Simulation summary

We ran r2SCAN+rVV10 on the reaction Mo(C6H6)2 → C12H11Mo* + H* (by C-H scission) at a full inhibitor layer of aniline (bound by aniline → C6H6N* + ½ H2; 2.7 per nm²) on W (110), bare (1.48 nm² cell) (remark: not checked against measurements; the inhibitors move aside, over an unknown barrier) and found that its activation barrier (from the adsorbed state) is 1.25 eV.
We ran RPBE//r2SCAN+rVV10 on the reaction Si(nPr)(OMe)3 → C6H15O3Si* + H* (by C-H scission, on the surface's metal atoms; Si(nPr)(OMe)3 = trimethoxy(propyl)silane) on bare cubic TaN(100), distorted (1.54 nm² cell) (remark: r2SCAN+rVV10 missed its lab check on barriers; a structure isn't fully relaxed; its electronic state is in doubt; the ideal slab's distortion is peculiar to this cell) and found that its activation barrier (from the adsorbed state) is 1.72 eV and its transition-state energy (relative to the separated reactants) is 1.19 eV.